Within r²SCAN+rVV10, a surface Al atom (bonded to 5 Al, and to Cl and Mo of the adsorbate; 1.4 Å above the adsorbate-free surface's top heavy atom; one of 3 alike) beside the adsorbed product of the step MoCl4* → MoCl3* + Cl* (earlier: MoCl5 dissociates at its bond to Cl) on adsorbate-free Al (111) facet (coverage 0.91 per nm²) (remark: the product may have lower forms) is found to have an Al-Al bond length (min) of 2.63 Å, a largest bond length d(Al–Al) of 2.99 Å, an Al(surface)-Cl(adsorbate) bond distance of 2.19 Å and an Al(surface)-Mo(adsorbate) bond distance of 2.70 Å.